Calculated properties

At the HSE06 hybrid DFT level, Al8As4GaInP6 (Pm) shows a computed E_gap of 2.1 eV.